{"compound": "reaction of [Al(H2O)6]³⁺ with NH2OH in water to yield [Al(NH2OH)(H2O)5]³⁺ and H2O", "system": "ligand, in any protonation state: hydroxylamine", "method": "r²SCAN-D4/SMD//B3LYP-D4 with no outer waters", "remark": "the same calculation in ωB97M-V/SMD missed its lab check; the method's mean absolute error on like measurements is 8.8 log units", "log K for binding at 25 °C": 5.6}
{"compound": "reaction [Ru(H2O)6]³⁺ + C2H3O2⁻ ⇌ [Ru(C2H3O2)(H2O)5]²⁺ + H2O in aqueous solution", "system": "ligand, in any protonation state: acetate", "method": "r²SCAN-D4/SMD//B3LYP-D4 with 12 explicit outer waters", "remark": "the same calculation in ωB97M-V/SMD missed its lab check; the method's mean absolute error on like measurements is 1.9 log units; a structure keeps a stray imaginary mode", "log K for binding at 25 °C": 5.5}
{"compound": "displacement of one H2O from [Zn(H2O)6]²⁺(aq) by CH3O3S⁻(aq) to form [Zn(CH3O3S)(H2O)5]⁺(aq)", "system": "ligand, in any protonation state: methanesulfonate", "method": "PBE0-D3(BJ)/SMD//B3LYP-D4 with no outer waters", "remark": "the same calculation in ωB97M-V/SMD missed its lab check; the method's mean absolute error on like measurements is 8.8 log units", "log K for binding at 25 °C": 1.8}
{"compound": "ligand exchange reaction [Zn(H2O)6]²⁺ + C5H5N → [Zn(C5H5N)(H2O)5]²⁺ + H2O in water", "system": "ligand, in any protonation state: pyridine", "method": "PBE0-D3(BJ)/SMD//B3LYP-D4 with 12 explicit outer waters", "remark": "the same calculation in ωB97M-V/SMD missed its lab check; the method's mean absolute error on like measurements is 2.2 log units", "log K for binding at 25 °C": 3.8}
{"compound": "aqueous equilibrium [TeCl5]⁻ + Cl⁻ ⇌ [TeCl6]²⁻", "method": "ωB97M-V/C-PCM//B3LYP-D4 with no outer waters", "remark": "the same calculation in ωB97M-V/SMD missed its lab check", "log K for binding at 25 °C": 4.6}
{"compound": "[Mo(H2O)6]³⁺(aq) + Cl⁻(aq) ⇌ [MoCl(H2O)5]²⁺(aq) + H2O", "method": "PBE0-D3(BJ)/SMD//B3LYP-D4 with 12 explicit outer waters", "remark": "the same calculation in ωB97M-V/SMD missed its lab check; the method's mean absolute error on like measurements is 2.2 log units", "log K for binding at 25 °C": 2.2}
{"compound": "Cu(H2O)4+ + CHN4- = Cu(CHN4)(H2O)2 + 2 H2O (in aqueous solution)", "system": "ligand, in any protonation state: tetrazolate", "method": "ωB97M-V/SMD//B3LYP-D4 with 12 explicit outer waters", "remark": "this method missed its lab check; the method's mean absolute error on like measurements is 1.8 log units", "log K for binding at 25 °C": 4.4, "standard reaction Gibbs energy at 25 °C [kJ mol⁻¹]": -25.0}
{"compound": "reaction [Bi(H2O)8]³⁺ + H2PO4⁻ ⇌ [Bi(H2PO4)(H2O)7]²⁺ + H2O in aqueous solution", "system": "ligand, in any protonation state: phosphate", "method": "PBE0-D3(BJ)/SMD//B3LYP-D4 with 12 explicit outer waters", "remark": "the same calculation in ωB97M-V/SMD missed its lab check; the method's mean absolute error on like measurements is 2.2 log units", "log K for binding at 25 °C": 2.8}